TiN(100) (clean surface), reaction benzaldehyde → C7H6O* (in which its C bonds to the surface's N), lateral cell area: 1.16 nm² / r2SCAN+rVV10 / C-N distance at the transition state (a bond that the reaction forms) 1.92 Å / lower bound on the transition state's imaginary frequency 421 cm-1